Simulation summary

Within r²SCAN, orthorhombic CsMoO₆P (Fddd, no. 70) is found to have a distance to the next valence band of 0.00 eV.

tetragonal ZnNa₂Ge₂Se₆ (I4/mcm, no. 140) was studied in r2SCAN+rVV10, where its distance to the next valence band equals 0.00 eV.

Within r²SCAN, monoclinic AlBa₂F₇ (C2/c, no. 15) is found to have a distance to the next valence band of 0.00 eV.

Within r²SCAN, rhombohedral KSb₂O₄H₂Te₂ (R-3, no. 148) is found to have a distance to the next valence band of 0.00 eV.

C18H16O6 (P-1) was studied in r2SCAN+rVV10, where its distance to the next valence band equals 0.32 eV.

Within r2SCAN+rVV10, monoclinic YTmRb₂S₄ (P2/m, no. 10) is found to have a distance to the next valence band of 0.00 eV.

monoclinic TiAcCsO₄ (P2₁/m, no. 11) was studied in r²SCAN, where its distance to the next valence band equals 0.00 eV.

triclinic C₂₆H₄₈Cl₂P₂Pd (P1, no. 1) was studied in r2SCAN+rVV10, where its distance to the next valence band equals 0.11 eV.